DFT results

With rev-vdW-DF2, we obtain for cyclo[C(CH2CH3)(O)CCCCH]* → CH3CH2C(C)(O)CHCC* on Ru(10-15) (remark: this method missed its lab check; the barrier may be too low, as DFT didn't follow the whole path) an activation barrier from the adsorbed reactant of 0.27 eV.
Calculations on the elementary step H2* → 2H* on the Mo(321) surface with RPBE//rev-vdW-DF2 (remark: it probably has a faster way to split) yield an activation barrier from the adsorbed reactant of 0.03 eV and an energy of the transition state relative to the gas-phase reactant of -0.24 eV.